Cs$_{4}$NiPtSe$_{4}$ (Cm) by GGA-PBEsol -> mean distance from the Cs site to its first shell of neighbours 3.627 Å
Cs$_{2}$Ge$_{2}$Se$_{5}$ (P2$_{1}$/c) by HSE -> mean distance from the Cs site to its first shell of neighbours 3.796 Å